[r²SCAN+U] MnWO3Cl2 in Cmcm: mean electron mass = 1.60 electron masses
[r²SCAN] Sm3IrO7 in Pm, no. 6: mean electron mass = 4.40 electron masses
[r²SCAN] K2Cd2Ge2O7 in P-31m: mean electron mass = 0.32 electron masses
[r²SCAN+rVV10] Na3TlPu2Se6 in C2/m, no. 12: mean electron mass = 11.00 electron masses
[r²SCAN] TeO2 in P-1: mean electron mass = 0.99 electron masses
[r²SCAN+rVV10] POCl2F in P21/c, no. 14: mean electron mass = 1.00 electron masses
[r²SCAN] TaO2 in I41/a: mean electron mass = 2.10 electron masses
[r²SCAN] Cu3In3Ta2S8 in C2: mean electron mass = 2.70 electron masses
[r²SCAN+rVV10] PbInBr2F in Pmmn, no. 59: mean electron mass = 0.47 electron masses
[r²SCAN] Na2Te2O7 in Imma, no. 74: mean electron mass = 0.46 electron masses
[r²SCAN+rVV10] Cs2LiScI6 in P-3m1: mean electron mass = 2.90 electron masses
[r²SCAN+rVV10] Ba5Sb3O in I4/mcm, no. 140: mean electron mass = 1.80 electron masses
[r²SCAN+rVV10] MgPu2Cl6 in C2/m, no. 12: mean electron mass = 6.20 electron masses
[r²SCAN+U+rVV10] ScInVCl6 in P-31c, no. 163: mean electron mass = 5.00 electron masses
[r²SCAN] Rb3Sc(BO3)2 in P-3m1, no. 164: mean electron mass = 0.62 electron masses
[r²SCAN+U] PbVF6 in P-1, no. 2: mean electron mass = 12.00 electron masses